DFT results

crystal & space group & system & theory & remark & highest phonon wavenumber at q = 0 (without LO–TO splitting) [1/cm] \\
\hline
MoZrTi$_2$C$_4$ & C2/m, no. 12 & - & PET-OMat-S (machine-learned potential) & without LO-TO splitting & 696 \\
TaBiCa$_2$O$_6$ & I4/m, no. 87 & - & MACE-MPA-0 (machine-learned potential) & without LO-TO splitting & 778 \\
W$_2$Zr$_3$HfN$_6$ & P$\bar{3}$m1, no. 164 & - & MACE-MPA-0 (machine-learned potential) & without LO-TO splitting & 429 \\
ZnMg$_3$S$_4$ & Pm$\bar{3}$m, no. 221 & - & PET-OMat-S (machine-learned potential) & without LO-TO splitting & 301 \\
SnSi$_7$ & Amm2, no. 38 & -2% (001) biaxial strain & GFN1-xTB (tight binding) & without LO-TO splitting & 476 \\
AlNiMnTa & F$\bar{4}$3m, no. 216 & - & PET-OMat-S (machine-learned potential) & without LO-TO splitting & 308 \\
SnHfS$_2$Se$_2$ & P2/m, no. 10 & +3% biaxial strain parallel to (100), zero out-of-plane strain & PBE+D3(BJ) & without LO-TO splitting & 281 \\
Ti$_2$SrPbO$_6$ & Fm$\bar{3}$m, no. 225 & - & MACE-MPA-0+D3(BJ) (machine-learned potential) & without LO-TO splitting & 804 \\